[ωB97M-V/SMD//B3LYP-D4] the aqueous cleavage of the Si-N bond of Si(CH2SiH3)(OH)2-NHSiH3 (a cluster model of SiCN) by HF with H3O⁺, 3 further explicit waters, etchant at 1 mol/L, its parts already together, associative path (remark: this method missed its lab check): electronic energy of the entrance-channel complex relative to the separated-reactant asymptote = -63.7 kJ/mol, electronic energy of the first transition state (Si-F bond formation) relative to the separated reactants = -44.4 kJ/mol, relative electronic energy of the adduct intermediate (separated reactants set to zero) = -100.6 kJ/mol, electronic energy of TS2 (Si-N bond cleavage) relative to the separated reactants = -83.6 kJ/mol, electronic energy of the post-reactive complex measured from the reactants at infinite separation = -142.9 kJ/mol
[ωB97M-V/SMD//B3LYP-D4] cleavage of the Zn–O bond of the Zn(OH)(H2O)2–OZn(OH)(H2O)2 cluster by HCl in aqueous solution (model of In, Ga, Zn or Sn oxide, e.g. IGZO or ITO), 3 extra explicit H2O, [preassociated etchant] = 1 M, via initial coordination of the entering group to the metal (remark: this method missed its lab check; includes the metal's uptake of water; the metal may hold too few waters; forms with a further bridge, which can be much lower, were left out): electronic energy of the entrance-channel complex relative to the separated-reactant asymptote = -134.1 kJ/mol, electronic energy of the first transition state relative to the separated reactants (Zn-Cl forms and Zn-O breaks) = -120.1 kJ/mol, relative electronic energy of the intermediate with the bond uncleaved and a new ligand other than water at the metal center (separated reactants = 0) = -164.0 kJ/mol, electronic energy of the second transition state relative to the separated reactants (Zn-O forms and Zn-O breaks) = -112.7 kJ/mol, electronic energy of the post-reactive complex measured from the reactants at infinite separation = -143.1 kJ/mol
[ωB97M-V/SMD//B3LYP-D4] aqueous-phase scission of the silicon–oxygen bond in Si(OH)2F-OSi(OH)3 (a molecular model for SiO2) by the HF2⁻ ion, 3 additional explicit water molecules, 1 M etchant, associative mechanism (remark: this method missed its lab check): electronic energy of the entrance-channel complex relative to the separated-reactant asymptote = -87.2 kJ/mol, relative electronic energy of TS1 (Si–F formation and H transfer, separated reactants set to zero) = -59.3 kJ/mol, electronic energy of adduct IM1 with respect to the separated reactants = -85.9 kJ/mol, TS2 electronic energy (H transfer, vs. free reactants) = -63.5 kJ/mol, E_elec rel. to isolated reactants (2nd intermediate, adduct) = -61.7 kJ/mol, ΔE(TS3, Si–O cleavage) relative to isolated reactants = -54.0 kJ/mol
[ωB97M-V/SMD//B3LYP-D4] Si(OSiH3)3–CH3 + NH2O⁻(aq) (Si–C cleavage, low-k SiCOH cluster model), 3 additional explicit water molecules, 1 M etchant, associative mechanism (remark: this method missed its lab check): electronic energy of the entrance-channel complex relative to the separated-reactant asymptote = -31.5 kJ/mol, electronic energy of the first transition state (Si-O bond formation) relative to the separated reactants = -16.2 kJ/mol, electronic energy of adduct IM1 with respect to the separated reactants = -56.3 kJ/mol, second-transition-state electronic energy ΔE measured from the isolated reactants (Si–O bond making) = -11.1 kJ/mol, E_elec rel. to isolated reactants (2nd intermediate, adduct) = -32.0 kJ/mol, electronic energy of TS3 (Si–C bond cleavage and H transfer) relative to separated reactants = 45.2 kJ/mol
[ωB97M-V/SMD//B3LYP-D4] breaking of the Ge-H bond by aqueous OH⁻ in germanium modeled as the cluster GeH(GeH3)2-H, 2 additional explicit water molecules, 1 M etchant, associative mechanism (remark: this method missed its lab check): electronic energy of the entrance-channel complex relative to the separated-reactant asymptote = -21.1 kJ/mol, electronic energy of the first transition state (Ge-O bond formation) relative to the separated reactants = 34.1 kJ/mol, electronic energy of adduct IM1 with respect to the separated reactants = 33.0 kJ/mol, electronic energy of the post-cleavage intermediate Int2 (new ligand on the central atom) relative to the separated-reactant asymptote = 54.4 kJ/mol, electronic energy of the hydrogen-transfer transition state (TS3) referenced to the infinitely separated reactants = 64.4 kJ/mol, electronic energy of the post-reactive complex measured from the reactants at infinite separation = -6.6 kJ/mol
[ωB97M-V/SMD//B3LYP-D4] Si–Si bond cleavage in the SiGe cluster model SiH(GeH3)(SiH3)-SiH3 by F⁻ in aqueous solution, 3 additional explicit water molecules, 1 M etchant, associative mechanism (remark: this method missed its lab check): electronic energy of the entrance-channel complex relative to the separated-reactant asymptote = -22.2 kJ/mol, electronic energy of the first transition state (Si-F bond formation) relative to the separated reactants = -10.5 kJ/mol, electronic energy of adduct IM1 with respect to the separated reactants = -16.3 kJ/mol, electronic energy of the post-cleavage intermediate Int2 (new ligand on the central atom) relative to the separated-reactant asymptote = 39.5 kJ/mol, electronic energy of the third transition state relative to the separated reactants (Si-O forms and H transfer) = 57.3 kJ/mol, electronic energy of the post-reactive complex measured from the reactants at infinite separation = -82.8 kJ/mol
[ωB97M-V/SMD//B3LYP-D4] the aqueous cleavage of the Si-Si bond of Si(SiH3)F2-SiH3 (a cluster model of silicon) by HCl, 3 further explicit waters, etchant at 1 mol/L, its parts already together, associative path (remark: this method missed its lab check): electronic energy of the entrance-channel complex relative to the separated-reactant asymptote = -43.8 kJ/mol, relative electronic energy of TS1 (Si–Cl formation and H transfer, separated reactants set to zero) = -29.5 kJ/mol, relative electronic energy of the adduct intermediate (separated reactants set to zero) = -32.9 kJ/mol, electronic energy of the second transition state relative to the separated reactants (Si-Si breaks and 2 H transfers) = 75.0 kJ/mol, electronic energy of the post-reactive complex measured from the reactants at infinite separation = -123.1 kJ/mol
[ωB97M-V/SMD//B3LYP-D4] the aqueous cleavage of the Ge-Ge bond of GeH(GeH3)2-GeH3 (a cluster model of germanium) by HF2⁻, 3 further explicit waters, etchant at 1 mol/L, direct path with no adduct (remark: this method missed its lab check): electronic energy of the entrance-channel complex relative to the separated-reactant asymptote = -26.1 kJ/mol, electronic energy of the transition state relative to the separated reactants (Ge-F forms, Ge-Ge breaks and H transfer) = 101.7 kJ/mol, electronic energy of the post-reactive complex measured from the reactants at infinite separation = -12.7 kJ/mol
[ωB97M-V/SMD//B3LYP-D4] the aqueous cleavage of the Si-N bond of SiH2(NH2)-NHSiH3 (a cluster model of hydrogen-rich nitride or polysilazane) by acid hydrolysis with H3O⁺, 3 further explicit waters, etchant at 1 mol/L, associative path (remark: this method missed its lab check): electronic energy of the entrance-channel complex relative to the separated-reactant asymptote = -74.7 kJ/mol, electronic energy of adduct IM1 with respect to the separated reactants = -94.6 kJ/mol, TS2 electronic energy (H transfer, vs. free reactants) = -81.5 kJ/mol, E_elec rel. to isolated reactants (2nd intermediate, adduct) = -82.2 kJ/mol, electronic energy of the hydrogen-transfer transition state (TS3) referenced to the infinitely separated reactants = -68.2 kJ/mol, electronic energy ΔE of the third reaction intermediate (adduct) measured from the separated reactants = -128.7 kJ/mol
[ωB97M-V/SMD//B3LYP-D4] Si–N bond cleavage in SiH2(NH2)–NHSiH3 (cluster model of H-rich nitride or polysilazane) by H3PO4 in aqueous solution, 3 additional explicit water molecules, 1 M etchant, associative mechanism (remark: this method missed its lab check): electronic energy of the entrance-channel complex relative to the separated-reactant asymptote = -69.3 kJ/mol, electronic energy of the first transition state (Si-O bond formation) relative to the separated reactants = -66.1 kJ/mol, electronic energy of adduct IM1 with respect to the separated reactants = -110.6 kJ/mol, Eel(TS2, 2 H transfers) − Eel(separated reactants) = -69.1 kJ/mol, E_elec rel. to isolated reactants (2nd intermediate, adduct) = -120.7 kJ/mol, electronic energy of the post-reactive complex measured from the reactants at infinite separation = -140.4 kJ/mol
[ωB97M-V/SMD//B3LYP-D4] aqueous-phase scission of the germanium–oxygen bond in GeF3-OGe(OH)3 (a molecular model for GeO2) by the HF2⁻ ion, 3 additional explicit water molecules, 1 M etchant, associative mechanism (remark: this method missed its lab check): electronic energy of the entrance-channel complex relative to the separated-reactant asymptote = -52.4 kJ/mol, electronic energy of adduct IM1 with respect to the separated reactants = -137.2 kJ/mol, second-transition-state electronic energy ΔE measured from the isolated reactants (Ge–O bond making) = -124.5 kJ/mol, E_elec rel. to isolated reactants (2nd intermediate, adduct) = -166.1 kJ/mol, electronic energy of the third transition state relative to the separated reactants (Ge-O breaks and 3 H transfers) = -121.8 kJ/mol, electronic energy of the post-reactive complex measured from the reactants at infinite separation = -189.0 kJ/mol
[ωB97M-V/SMD//B3LYP-D4] the aqueous cleavage of the Ge-Si bond of GeF3-SiH3 (a cluster model of SiGe) by F⁻, 3 further explicit waters, etchant at 1 mol/L, associative path (remark: this method missed its lab check): electronic energy of the entrance-channel complex relative to the separated-reactant asymptote = -20.7 kJ/mol, electronic energy of adduct IM1 with respect to the separated reactants = -86.1 kJ/mol, second-transition-state electronic energy ΔE measured from the isolated reactants (Ge–O bond making) = -77.4 kJ/mol, E_elec rel. to isolated reactants (2nd intermediate, adduct) = -82.4 kJ/mol, electronic energy of the third transition state relative to the separated reactants (Ge-Si breaks and 2 H transfers) = 77.0 kJ/mol, electronic energy of the post-reactive complex measured from the reactants at infinite separation = -102.3 kJ/mol
[ωB97M-V/SMD//B3LYP-D4] hydrolysis of the Si-Si bond in SiH2(OH)-Si(SiH3)3 (a cluster model of silicon) in aqueous solution, model with 3 extra explicit waters, reacting directly in pure water without forming an adduct (remark: this method missed its lab check): electronic energy of the entrance-channel complex relative to the separated-reactant asymptote = -36.0 kJ/mol, electronic energy of the first transition state relative to the separated reactants (Si-O forms, Si-Si breaks and H transfer) = 42.6 kJ/mol, electronic energy of intermediate IM (target bond cleaved, entering group bonded to the central atom) measured from the separated-reactant limit = -4.3 kJ/mol, TS2 electronic energy (H transfer, vs. free reactants) = 3.4 kJ/mol, electronic energy of the post-reactive complex measured from the reactants at infinite separation = -117.5 kJ/mol
[ωB97M-V/SMD//B3LYP-D4] aqueous cleavage of the Si-O bond of Si(OPO(OH)2)(OSiH3)2-OSiH3 (a cluster model of SiO2) by acid hydrolysis with H3O⁺, 3 additional explicit water molecules, 1 M etchant, associative mechanism (remark: this method missed its lab check; probably too high, as the hydronium must stay beside the bond): electronic energy of the entrance-channel complex relative to the separated-reactant asymptote = -60.6 kJ/mol, electronic energy of the first transition state (Si-O bond formation) relative to the separated reactants = -19.9 kJ/mol, electronic energy of adduct IM1 with respect to the separated reactants = -26.4 kJ/mol, TS2 electronic energy (H transfer, vs. free reactants) = -10.8 kJ/mol, E_elec rel. to isolated reactants (2nd intermediate, adduct) = -13.4 kJ/mol, electronic energy of TS3 (Si–O bond cleavage and H transfer) relative to separated reactants = -5.6 kJ/mol
[ωB97M-V/SMD//B3LYP-D4] aqueous cleavage of the B-O bond of B(OH)2-OPO(OH)2 (a cluster model of borophosphosilicate glass) by HF with H3O⁺, associative route in 1 M pre-associated etchant with 3 extra explicit solvent waters (remark: this method missed its lab check): electronic energy of the entrance-channel complex relative to the separated-reactant asymptote = -64.1 kJ/mol, electronic energy of the first transition state (B-F bond formation) relative to the separated reactants = -42.6 kJ/mol, relative electronic energy of the adduct intermediate (separated reactants set to zero) = -87.9 kJ/mol, electronic energy of TS2 (B-O bond cleavage) relative to the separated reactants = -68.2 kJ/mol, electronic energy of the post-reactive complex measured from the reactants at infinite separation = -77.8 kJ/mol
[ωB97M-V/SMD//B3LYP-D4] aqueous cleavage of the Si-P bond of SiH2(OH)-PH2 (a cluster model of phosphorus-doped silicon) by HF, 3 additional explicit water molecules, 1 M etchant, associative mechanism (remark: this method missed its lab check): electronic energy of the entrance-channel complex relative to the separated-reactant asymptote = -24.4 kJ/mol, E_elec rel. to isolated reactants (TS1, Si-F formation, 2 × H transfer) = -0.3 kJ/mol, relative electronic energy of the adduct intermediate (separated reactants set to zero) = -9.8 kJ/mol, ΔE(TS2, Si–P cleavage + H transfer) vs. separated reactants = 9.5 kJ/mol, electronic energy of the post-reactive complex measured from the reactants at infinite separation = -111.0 kJ/mol
[ωB97M-V/SMD//B3LYP-D4] wet-etch reaction in which HF2⁻(aq) splits the Si-Cl bond at a residual Cl site of SiO2 represented by the cluster Si(OSiH3)2(OH)-Cl, with 3 extra water molecules treated explicitly, 1 mol L⁻¹ etchant, direct pathway involving no adduct (remark: this method missed its lab check): electronic energy of the entrance-channel complex relative to the separated-reactant asymptote = -45.3 kJ/mol, electronic energy of the transition state relative to the separated reactants (Si-F forms and Si-Cl breaks) = -30.3 kJ/mol, electronic energy of the post-reactive complex measured from the reactants at infinite separation = -123.9 kJ/mol
[ωB97M-V/SMD//B3LYP-D4] aqueous-phase Si–H bond breaking induced by HF2⁻ in the Si(GeH3)3–H cluster representing SiGe, 3 additional explicit water molecules, 1 M etchant, associative mechanism (remark: this method missed its lab check): electronic energy of the entrance-channel complex relative to the separated-reactant asymptote = -24.7 kJ/mol, E_elec rel. to isolated reactants (TS1, Si-F formation, 2 × H transfer) = 12.9 kJ/mol, relative electronic energy of the adduct intermediate (separated reactants set to zero) = 0.4 kJ/mol, electronic energy of TS2 (Si–H bond cleavage and H transfer) relative to separated reactants = 35.2 kJ/mol, electronic energy of the post-reactive complex measured from the reactants at infinite separation = -73.7 kJ/mol
[ωB97M-V/SMD//B3LYP-D4] attack of aqueous OH⁻, accompanied by N(CH3)4⁺, that breaks the Ge–Ge bond of the Ge cluster model GeH2(GeH3)-GeH3, extra explicit H2O: 3, etchant: 1 mol/L, preassociated, pathway: direct, no adduct (remark: this method missed its lab check): electronic energy of the entrance-channel complex relative to the separated-reactant asymptote = -31.8 kJ/mol, electronic energy of intermediate IM (target bond cleaved, entering group bonded to the central atom) measured from the separated-reactant limit = 16.6 kJ/mol, TS2 electronic energy (H transfer, vs. free reactants) = 55.0 kJ/mol, electronic energy of the post-reactive complex measured from the reactants at infinite separation = -12.2 kJ/mol
[ωB97M-V/SMD//B3LYP-D4] cleavage of the Hf–O bond by aqueous Cl⁻ in the Hf(OH)3-OHf(OH)3 cluster model of HfO2, 3 additional explicit water molecules, 1 M etchant, pathway in which the metal first binds the incoming group (remark: this method missed its lab check; includes the metal's uptake of water; the metal may hold too few waters; forms with a further bridge, which can be much lower, were left out): electronic energy of the entrance-channel complex relative to the separated-reactant asymptote = -160.5 kJ/mol, electronic energy of the first transition state (Hf-Cl bond formation) relative to the separated reactants = -137.3 kJ/mol, relative electronic energy of the intermediate with the bond uncleaved and a new ligand other than water at the metal center (separated reactants = 0) = -173.3 kJ/mol, electronic energy of TS2 (Hf-O bond cleavage) relative to the separated reactants = -117.1 kJ/mol, electronic energy of the post-reactive complex measured from the reactants at infinite separation = -117.7 kJ/mol
[ωB97M-V/SMD//B3LYP-D4] Si–O bond cleavage in Si(OH)F2-OSiH3 (SiO2 cluster model) by OH⁻ and N(CH3)4⁺ in aqueous solution, associative route in 1 M pre-associated etchant with 3 extra explicit solvent waters (remark: this method missed its lab check): electronic energy of the entrance-channel complex relative to the separated-reactant asymptote = -110.2 kJ/mol, E_elec rel. to isolated reactants (TS1, Si-O formation, 2 × H transfer) = -60.7 kJ/mol, relative electronic energy of the adduct intermediate (separated reactants set to zero) = -140.9 kJ/mol, electronic energy of TS2 (Si-O bond cleavage) relative to the separated reactants = -79.7 kJ/mol, electronic energy of the post-reactive complex measured from the reactants at infinite separation = -109.9 kJ/mol
[ωB97M-V/SMD//B3LYP-D4] aqueous-phase hydrolysis of the Si-O linkage by water in the Si(OH)3-OSiH3 cluster representing SiO2, no further explicit waters, etchant at 1 mol/L, associative path (remark: this method missed its lab check): electronic energy of the entrance-channel complex relative to the separated-reactant asymptote = -21.6 kJ/mol, electronic energy of the first transition state (Si-O bond formation) relative to the separated reactants = 56.9 kJ/mol, relative electronic energy of the adduct intermediate (separated reactants set to zero) = 53.9 kJ/mol, ΔE(TS2, Si–O cleavage + H transfer) vs. separated reactants = 110.6 kJ/mol, electronic energy of the post-reactive complex measured from the reactants at infinite separation = -0.8 kJ/mol
[ωB97M-V/SMD//B3LYP-D4] Si-F bond cleavage in Si(SiH3)3-F (cluster model of halogen-etched Si) by aqueous OH⁻, no further explicit waters, etchant at 1 mol/L, associative path (remark: this method missed its lab check; with so few waters the separated reactants lie too high, so the etchant seems too reactive): electronic energy of the entrance-channel complex relative to the separated-reactant asymptote = -8.6 kJ/mol, relative electronic energy of the adduct intermediate (separated reactants set to zero) = -114.8 kJ/mol, electronic energy of TS2 (Si-F bond cleavage) relative to the separated reactants = -86.8 kJ/mol, electronic energy of the post-reactive complex measured from the reactants at infinite separation = -97.2 kJ/mol
[ωB97M-V/SMD//B3LYP-D4] aqueous-phase scission of the germanium–silicon bond in GeH2(SiH3)-SiH3 (a molecular model for SiGe) by the H2F3⁻ ion, with 3 extra water molecules treated explicitly, 1 mol L⁻¹ etchant, direct pathway involving no adduct (remark: this method missed its lab check): electronic energy of the entrance-channel complex relative to the separated-reactant asymptote = -20.7 kJ/mol, electronic energy of the transition state relative to the separated reactants (Ge-F forms, Ge-Si breaks and 2 H transfers) = 118.9 kJ/mol, electronic energy of the post-reactive complex measured from the reactants at infinite separation = -29.0 kJ/mol
[ωB97M-V/SMD//B3LYP-D4] the aqueous cleavage of the Si-O bond of Si(OH)3-OH by H2F3⁻, 3 further explicit waters, etchant at 1 mol/L, associative path (remark: this method missed its lab check): electronic energy of the entrance-channel complex relative to the separated-reactant asymptote = -53.2 kJ/mol, relative electronic energy of TS1 (Si–F formation and H transfer, separated reactants set to zero) = -10.4 kJ/mol, relative electronic energy of the adduct intermediate (separated reactants set to zero) = -64.4 kJ/mol, electronic energy of TS2 (Si-O bond cleavage) relative to the separated reactants = -50.2 kJ/mol, electronic energy of the post-reactive complex measured from the reactants at infinite separation = -80.0 kJ/mol
[ωB97M-V/SMD//B3LYP-D4] aqueous-phase scission of the boron–oxygen bond in B(OH)2-OB(OH)2 (a molecular model for B2O3) by the OH⁻ ion, 3 additional explicit water molecules, 1 M etchant, associative mechanism (remark: this method missed its lab check): electronic energy of the entrance-channel complex relative to the separated-reactant asymptote = -82.3 kJ/mol, relative electronic energy of TS1 (B–O formation and H transfer, separated reactants set to zero) = -43.2 kJ/mol, relative electronic energy of the adduct intermediate (separated reactants set to zero) = -104.6 kJ/mol, electronic energy of TS2 (B-O bond cleavage) relative to the separated reactants = -55.8 kJ/mol, electronic energy of the post-reactive complex measured from the reactants at infinite separation = -88.3 kJ/mol
[ωB97M-V/SMD//B3LYP-D4] aqueous cleavage of the Si-H bond of Si(SiH3)3-H (a cluster model of silicon) by F⁻ with NH4⁺, associative route in 1 M pre-associated etchant with 3 extra explicit solvent waters (remark: this method missed its lab check): electronic energy of the entrance-channel complex relative to the separated-reactant asymptote = -33.2 kJ/mol, electronic energy of the first transition state (Si-F bond formation) relative to the separated reactants = 13.1 kJ/mol, relative electronic energy of the adduct intermediate (separated reactants set to zero) = 2.9 kJ/mol, electronic energy of TS2 (Si–H bond cleavage and H transfer) relative to separated reactants = 61.5 kJ/mol, electronic energy of the post-reactive complex measured from the reactants at infinite separation = -32.9 kJ/mol
[ωB97M-V/SMD//B3LYP-D4] aqueous oxidation of the Si-Si bond of SiH(OSiH3)2-SiH3 (a cluster model of silicon's native oxide) by peracetic acid, 3 additional explicit water molecules, 1 M etchant, stepwise oxidation (remark: this method missed its lab check): electronic energy of the entrance-channel complex relative to the separated-reactant asymptote = -36.5 kJ/mol, E_elec rel. to isolated reactants (TS1, Si-O formation, 2 × H transfer) = 5.5 kJ/mol, relative electronic energy of the adduct intermediate (separated reactants set to zero) = -1.0 kJ/mol, electronic energy of the second transition state relative to the separated reactants (Si-O forms, Si-Si breaks, O-O breaks and 2 H transfers) = 19.4 kJ/mol, electronic energy of the post-reactive complex measured from the reactants at infinite separation = -602.3 kJ/mol
[ωB97M-V/SMD//B3LYP-D4] reaction of H3PO4 with Si(GeH3)(OH)2–GeH3 (model compound for SiGe) that cleaves the Si–Ge linkage in aqueous solution, 3 additional explicit water molecules, 1 M etchant, associative mechanism (remark: this method missed its lab check): electronic energy of the entrance-channel complex relative to the separated-reactant asymptote = -49.3 kJ/mol, electronic energy of the first transition state (Si-O bond formation) relative to the separated reactants = -7.0 kJ/mol, electronic energy of adduct IM1 with respect to the separated reactants = -12.8 kJ/mol, electronic energy of TS2 (Si-Ge bond cleavage) relative to the separated reactants = 9.1 kJ/mol, electronic energy of the post-cleavage intermediate Int2 (new ligand on the central atom) relative to the separated-reactant asymptote = -2.4 kJ/mol, electronic energy of the hydrogen-transfer transition state (TS3) referenced to the infinitely separated reactants = 0.5 kJ/mol
[ωB97M-V/SMD//B3LYP-D4] F⁻-assisted Si–Ge bond oxidation by H2O2 in water for the SiH2(GeH3)-GeH3 cluster model of SiGe, 1 mol dm⁻³ preassociated etchant, 3 further water molecules treated explicitly, oxidation in more than one elementary step (remark: this method missed its lab check): electronic energy of the entrance-channel complex relative to the separated-reactant asymptote = -22.9 kJ/mol, relative electronic energy of TS1 (Si–O formation and H transfer, separated reactants set to zero) = 31.0 kJ/mol, relative electronic energy of the adduct intermediate (separated reactants set to zero) = 27.4 kJ/mol, electronic energy of the second transition state relative to the separated reactants (Ge-O forms, Si-Ge breaks, O-O breaks and H transfer) = 65.5 kJ/mol, electronic energy of the post-reactive complex measured from the reactants at infinite separation = -444.0 kJ/mol
[ωB97M-V/SMD//B3LYP-D4] OH⁻-induced Ge–F cleavage of the [GeF4-F]⁻ anion in water, 3 additional explicit water molecules, 1 M etchant, associative mechanism (remark: this method missed its lab check; continuum solvation is poor at so high a charge): electronic energy of the entrance-channel complex relative to the separated-reactant asymptote = -23.2 kJ/mol, relative electronic energy of TS1 (Ge–O formation and H transfer, separated reactants set to zero) = -20.4 kJ/mol, relative electronic energy of the adduct intermediate (separated reactants set to zero) = -153.1 kJ/mol, electronic energy of TS2 (Ge-F bond cleavage) relative to the separated reactants = -87.5 kJ/mol, electronic energy of the post-reactive complex measured from the reactants at infinite separation = -124.5 kJ/mol
[ωB97M-V/SMD//B3LYP-D4] Si–H oxidation in Si(GeH3)(SiH3)2–H (SiGe model cluster) by HO2⁻(aq), 3 additional explicit water molecules, 1 M etchant, stepwise oxidation (remark: this method missed its lab check): electronic energy of the entrance-channel complex relative to the separated-reactant asymptote = -32.3 kJ/mol, electronic energy of the first transition state (Si-O bond formation) relative to the separated reactants = -23.4 kJ/mol, relative electronic energy of the adduct intermediate (separated reactants set to zero) = -40.0 kJ/mol, electronic energy of the post-reactive complex measured from the reactants at infinite separation = -462.2 kJ/mol